DFT results

Q: What does PET-OMat-S (machine-learned potential) give for hexagonal CLi6Se (space group P-6m2) (remark: without LO-TO splitting)?
A: The highest zone-center phonon frequency is 560 cm⁻¹.